DFT results

compound & symmetry & case & functional & remark & result \\
\hline
tetragonal hafnium silicate & I4$_1$/amd, No. 141 & (N$_\text{O}$–Si$_\text{Hf}$) defect complex & HSE & - & pair binding energy for N$_\text{O}^{•••}$ + Si$_\text{Hf}^{×}$ → (N$_\text{O}$–Si$_\text{Hf}$)$^{•••}$ (positive if bound) 4.08 eV; pair binding energy for N$_\text{O}^{•}$ + Si$_\text{Hf}^{×}$ → (N$_\text{O}$–Si$_\text{Hf}$)$^{•}$ (positive if bound) 1.85 eV; pair binding energy for N$_\text{O}^{×}$ + Si$_\text{Hf}^{×}$ → (N$_\text{O}$–Si$_\text{Hf}$)$^{×}$ (positive if bound) 0.78 eV; pair binding energy for N$_\text{O}$′ + Si$_\text{Hf}^{×}$ → (N$_\text{O}$–Si$_\text{Hf}$)′ (positive if bound) 0.89 eV; pair binding energy for N$_\text{O}$′ + Si$_\text{Hf}$′ → (N$_\text{O}$–Si$_\text{Hf}$)′′ (positive if bound) 0.58 eV; pair binding energy for N$_\text{O}$′ + Si$_\text{Hf}$′′ → (N$_\text{O}$–Si$_\text{Hf}$)′′′ (positive if bound) -0.23 eV \\
zinc-blende ZnS & - & (Ag$_\text{Zn}$–Na$_\text{Zn}$) defect complex & HSE & the host may rearrange around Ag_Zn–Na_Zn(+1) & pair binding energy for Ag$_\text{Zn}^{•}$ + Na$_\text{Zn}$′ + h⁺ → (Ag$_\text{Zn}$–Na$_\text{Zn}$)$^{•}$ (positive if bound) 1.01 eV \\
monoclinic hafnium oxide & - & (W$_\text{Hf}$–v$_\text{O}$) defect complex & HSE & - & pair binding energy for W$_\text{Hf}^{••}$ + v$_\text{O}^{••}$ → (W$_\text{Hf}$–v$_\text{O}$)$^{••••}$ (positive if bound) -0.73 eV; pair binding energy for W$_\text{Hf}^{•}$ + v$_\text{O}^{••}$ → (W$_\text{Hf}$–v$_\text{O}$)$^{•••}$ (positive if bound) -0.17 eV; pair binding energy for W$_\text{Hf}^{×}$ + v$_\text{O}^{••}$ → (W$_\text{Hf}$–v$_\text{O}$)$^{••}$ (positive if bound) 0.16 eV; pair binding energy for W$_\text{Hf}^{×}$ + v$_\text{O}^{•}$ → (W$_\text{Hf}$–v$_\text{O}$)$^{•}$ (positive if bound) 0.55 eV; pair binding energy for W$_\text{Hf}^{×}$ + v$_\text{O}^{×}$ → (W$_\text{Hf}$–v$_\text{O}$)$^{×}$ (positive if bound) 0.83 eV; pair binding energy for W$_\text{Hf}$′ + v$_\text{O}^{×}$ → (W$_\text{Hf}$–v$_\text{O}$)′ (positive if bound) 1.09 eV \\
gallium nitride & - & (Cd$_\text{Ga}$–In$_\text{Ga}$) defect complex & HSE & - & pair binding energy for Cd$_\text{Ga}^{•}$ + In$_\text{Ga}^{×}$ → (Cd$_\text{Ga}$–In$_\text{Ga}$)$^{•}$ (positive if bound) 0.01 eV; pair binding energy for Cd$_\text{Ga}^{×}$ + In$_\text{Ga}^{×}$ → (Cd$_\text{Ga}$–In$_\text{Ga}$)$^{×}$ (positive if bound) -0.01 eV; pair binding energy for Cd$_\text{Ga}$′ + In$_\text{Ga}^{×}$ → (Cd$_\text{Ga}$–In$_\text{Ga}$)′ (positive if bound) -0.06 eV \\
monoclinic ZrO2 & P21/c & Ga on Zr's site next to N on O's site & HSE & - & pair binding energy for Fermi energy at mid-gap (positive if bound) -0.05 eV; pair binding energy for Fermi energy at the conduction band edge (positive if bound) -0.05 eV; pair binding energy for neutral pair from neutral constituents (positive if bound) 2.32 eV \\
α-quartz SiO2 & P3221 & Zr on Si's site next to interstitial O & HSE & - & pair binding energy for Fermi energy at the valence band edge (positive if bound) 1.78 eV; pair binding energy for Fermi energy at mid-gap (positive if bound) 0.59 eV; pair binding energy for Fermi energy at the conduction band edge (positive if bound) 0.85 eV; pair binding energy for neutral pair from neutral constituents (positive if bound) 0.39 eV \\
germanium & - & (Ga$_\text{Ge}$–O$_\text{i}$) defect complex & r²SCAN & - & pair binding energy for Ga$_\text{Ge}$′ + O$_\text{i}^{×}$ → (Ga$_\text{Ge}$–O$_\text{i}$)′ (positive if bound) -0.02 eV \\
aluminum nitride & - & (C$_\text{N}$–v$_\text{Al}$) defect complex & HSE & C_N–v_Al(+5) can rearrange into a lower defect; C_N–v_Al(+5) may not be converged; C_N–v_Al can rearrange into a lower defect; C_N(+4) may not be converged; v_Al can rearrange into a lower defect & pair binding energy for C$_\text{N}^{••••}$ + v$_\text{Al}^{•}$ → (C$_\text{N}$–v$_\text{Al}$)$^{•••••}$ (positive if bound) 6.82 eV \\
HfZrO4 & Pc & Sr on Hf's site next to interstitial H, an ordered alloy & HSE & the host may rearrange around Sr_Hf–H_i(+2); the host may rearrange around Sr_Hf(+1) & pair binding energy for Sr$_\text{Hf}^{•}$ + H$_\text{i}^{•}$ → (Sr$_\text{Hf}$–H$_\text{i}$)$^{••}$ (positive if bound) 0.21 eV \\
gallium arsenide & - & (Be$_\text{Ga}$–Te$_\text{As}$) defect complex & r²SCAN & - & pair binding energy for Be$_\text{Ga}$′ + Te$_\text{As}^{•}$ → (Be$_\text{Ga}$–Te$_\text{As}$)$^{×}$ (positive if bound) 0.47 eV \\
zinc-blende boron nitride & - & (v$_\text{N}$–H$_\text{i}$) defect complex & PBE0 & v_N–H_i(-1) can rearrange into a lower defect; v_N–H_i can rearrange into a lower defect; v_N can rearrange into a lower defect & pair binding energy for v$_\text{N}^{×}$ + H$_\text{i}$′ → (v$_\text{N}$–H$_\text{i}$)′ (positive if bound) 4.15 eV \\
zinc oxide & - & (Cu$_\text{Zn}$–Li$_\text{Zn}$) defect complex & PBE0 & Li_Zn probably holds its hole too weakly here & pair binding energy for Cu$_\text{Zn}^{•}$ + Li$_\text{Zn}$′ → (Cu$_\text{Zn}$–Li$_\text{Zn}$)$^{×}$ (positive if bound) 0.58 eV; pair binding energy for Cu$_\text{Zn}^{×}$ + Li$_\text{Zn}$′ → (Cu$_\text{Zn}$–Li$_\text{Zn}$)′ (positive if bound) 0.07 eV \\
cubic Y2O3 & Ia-3 & Ge on Y's site next to interstitial H & r²SCAN & some electrons of Ge_Y–H_i(-4) may be the host's own; some electrons of Ge_Y(-3) may be the host's own & pair binding energy for Ge$_\text{Y}$′′′ + H$_\text{i}$′ → (Ge$_\text{Y}$–H$_\text{i}$)′′′′ (positive if bound) -0.71 eV \\
β-gallium oxide & C2/m, No. 12 & (C$_\text{O}$–Li$_\text{i}$) defect complex & HSE & the host may rearrange around C_O–Li_i(+3); the host may rearrange around C_O(+2) & pair binding energy for C$_\text{O}^{••}$ + Li$_\text{i}^{•}$ → (C$_\text{O}$–Li$_\text{i}$)$^{•••}$ (positive if bound) -0.49 eV \\
α-alumina & - & (La$_\text{Al}$–Mg$_\text{Al}$) defect complex & r²SCAN & the host may rearrange around La_Al–Mg_Al(+1) & pair binding energy for La$_\text{Al}^{•}$ + Mg$_\text{Al}^{×}$ → (La$_\text{Al}$–Mg$_\text{Al}$)$^{•}$ (positive if bound) 0.63 eV \\
bixbyite indium oxide & - & (Ti$_\text{In}$–Zn$_\text{In}$) defect complex & PBE0 & the host may rearrange around Ti_In–Zn_In(+2); the host may rearrange around Zn_In(+1) & pair binding energy for Ti$_\text{In}^{•}$ + Zn$_\text{In}^{•}$ → (Ti$_\text{In}$–Zn$_\text{In}$)$^{••}$ (positive if bound) -0.11 eV \\
rutile germanium dioxide & P4$_2$/mnm, No. 136 & (N$_\text{O}$–N$_\text{O}$) defect complex & r²SCAN & - & pair binding energy for N$_\text{O}^{×}$ + N$_\text{O}^{••}$ → (N$_\text{O}$–N$_\text{O}$)$^{••}$ (positive if bound) 2.18 eV; pair binding energy for N$_\text{O}^{×}$ + N$_\text{O}^{×}$ → (N$_\text{O}$–N$_\text{O}$)$^{×}$ (positive if bound) -0.01 eV; pair binding energy for N$_\text{O}$′ + N$_\text{O}^{×}$ → (N$_\text{O}$–N$_\text{O}$)′ (positive if bound) 0.12 eV; pair binding energy for N$_\text{O}$′ + N$_\text{O}$′ → (N$_\text{O}$–N$_\text{O}$)′′ (positive if bound) -0.22 eV \\
monoclinic IGZO & P2/m, No. 10 & (Ga$_\text{Zn}$–W$_\text{In}$) defect complex, compositionally ordered alloy & HSE & Ga_Zn–W_In(+4) may not be converged; W_In(+3) may not be converged & pair binding energy for Ga$_\text{Zn}^{•}$ + W$_\text{In}^{•••}$ → (Ga$_\text{Zn}$–W$_\text{In}$)$^{••••}$ (positive if bound) -0.73 eV \\
β-silicon nitride & P6$_3$/m, No. 176 & (Hf$_\text{Si}$–v$_\text{Si}$) defect complex & HSE & the host may rearrange around Hf_Si–v_Si(-1); Hf_Si–v_Si can rearrange into a lower defect; v_Si can rearrange into a lower defect & pair binding energy for Hf$_\text{Si}^{×}$ + v$_\text{Si}$′ → (Hf$_\text{Si}$–v$_\text{Si}$)′ (positive if bound) 1.54 eV \\
diamond (carbon) & - & (Al$_\text{C}$–Ge$_\text{C}$) defect complex & HSE & - & pair binding energy for Fermi energy at the valence band edge (positive if bound) 1.62 eV; pair binding energy for Fermi energy at mid-gap (positive if bound) -2.59 eV; pair binding energy for Fermi energy at the conduction band edge (positive if bound) -3.01 eV; pair binding energy for neutral pair from neutral constituents (positive if bound) -0.81 eV \\
fluorite calcium fluoride & - & (O$_\text{F}$–Y$_\text{Ca}$) defect complex & r²SCAN & the host may rearrange around O_F–Y_Ca(+2); the host may rearrange around O_F(+1) & pair binding energy for O$_\text{F}^{•}$ + Y$_\text{Ca}^{•}$ → (O$_\text{F}$–Y$_\text{Ca}$)$^{••}$ (positive if bound) -0.45 eV \\
zinc telluride & - & (Cl$_\text{Te}$–N$_\text{Te}$) defect complex & HSE & the host may rearrange around Cl_Te–N_Te(-2); the host may rearrange around Cl_Te(-1) & pair binding energy for Cl$_\text{Te}$′ + N$_\text{Te}$′ → (Cl$_\text{Te}$–N$_\text{Te}$)′′ (positive if bound) -0.01 eV \\
cadmium telluride & - & (Ga$_\text{Cd}$–In$_\text{Cd}$) defect complex & r²SCAN & - & pair binding energy for Ga$_\text{Cd}^{•}$ + In$_\text{Cd}^{•}$ → (Ga$_\text{Cd}$–In$_\text{Cd}$)$^{••}$ (positive if bound) -0.30 eV \\
indium phosphide & - & (C$_\text{P}$–v$_\text{In}$) defect complex & r²SCAN & C_P–v_In can rearrange into a lower defect; v_In can rearrange into a lower defect & pair binding energy for C$_\text{P}$′ + v$_\text{In}$′′ → (C$_\text{P}$–v$_\text{In}$)′′′ (positive if bound) -0.28 eV \\
rhombohedral perovskite lanthanum aluminate & - & (F$_\text{O}$–v$_\text{Al}$) defect complex & r²SCAN & - & pair binding energy for F$_\text{O}^{•}$ + v$_\text{Al}$′′′ → (F$_\text{O}$–v$_\text{Al}$)′′ (positive if bound) 1.17 eV \\
3C-silicon carbide & - & (v$_\text{C}$–H$_\text{i}$) defect complex & HSE & the atom fills the vacancy & pair binding energy for v$_\text{C}^{••}$ + H$_\text{i}^{•}$ → (v$_\text{C}$–H$_\text{i}$)$^{•••}$ (positive if bound) 0.80 eV \\
sinoite (disilicon dinitride oxide) & - & (F$_\text{O}$–v$_\text{Si}$) defect complex & r²SCAN & the host may rearrange around v_Si(-2); v_Si can rearrange into a lower defect & pair binding energy for F$_\text{O}^{•}$ + v$_\text{Si}$′′ → (F$_\text{O}$–v$_\text{Si}$)′ (positive if bound) 4.07 eV \\
cubic Sc2O3 & Ia-3 & Mg on Sc's site next to a vacancy of Sc & HSE & Mg_Sc–v_Sc(+2) can rearrange into a lower defect; the host may rearrange around Mg_Sc–v_Sc(+2); the host may rearrange around v_Sc(+2); a lower state of v_Sc(+2) may be missing & pair binding energy for Mg$_\text{Sc}^{×}$ + v$_\text{Sc}^{••}$ → (Mg$_\text{Sc}$–v$_\text{Sc}$)$^{••}$ (positive if bound) 0.65 eV \\
hexagonal lanthanum oxide & - & (Hf$_\text{La}$–v$_\text{La}$) defect complex & PBE0 & Hf_La–v_La(-4) may not be converged & pair binding energy for Hf$_\text{La}$′ + v$_\text{La}$′′′ → (Hf$_\text{La}$–v$_\text{La}$)′′′′ (positive if bound) 0.19 eV \\
cubic boron arsenide & - & (C$_\text{As}$–v$_\text{As}$) defect complex & HSE & C_As–v_As(-1) can rearrange into a lower defect; v_As(-1) can rearrange into a lower defect & pair binding energy for Fermi energy at the conduction band edge (positive if bound) -0.12 eV \\
magnesium oxide & - & (Al$_\text{Mg}$–Al$_\text{Mg}$) defect complex & HSE & - & pair binding energy for Fermi energy at the valence band edge (positive if bound) -0.38 eV; pair binding energy for Fermi energy at mid-gap (positive if bound) -0.38 eV; pair binding energy for Fermi energy at the conduction band edge (positive if bound) -0.38 eV; pair binding energy for neutral pair from neutral constituents (positive if bound) -0.38 eV \\